DFT results

WC gives Eu2GaAl3 (No. 166) a calculated bandgap of 0.00 eV. r²SCAN predicts that CdZnSc4O8 (No. 216) (+4.5% shear deformation between [110] and [001]) has a direction-averaged hole mass mh (harmonic mean) of 1.019 m0, a strain energy of 6.488 meV atom⁻¹ and a shear stress component of 3.680 GPa. PBEsol+U gives BaCaHf2O6 (No. 38) (remark: doubtful) a direction-averaged hole mass mh (harmonic mean) of 1.730 m0. SevenNet-l3i5 (machine-learned potential) gives HfNb2N3 (C2/m) a mean atomic volume of 11.3 Å³/atom. r²SCAN predicts that cubic perovskite calcium hafnate (No. 221) has a mean atomic volume of 13.5 Å³/atom. PET-OMAD-S (machine-learned potential) gives a two-dimensional (2D) nanosheet of platinum ditelluride (remark: without LO-TO splitting) a top zone-centre optical mode of 188 1/cm. PBEsol predicts that a sheet of V2S3Se has a nearest-neighbor distance averaged over all atoms of 2.356 Å, a thickness t measured between outermost atomic centres of 3.139 Å, an a-axis lattice constant of 3.163 Å, a unit-cell parameter b of 5.480 Å and an avg. NN distance at the V site (6 neighbors) of 2.373 Å. PBE predicts that In3Al2As2Sb3 (No. 160) (-2% equibiaxial strain in (0001)) has an ε⊥ (normal to the (0001) plane) of 1.131 %.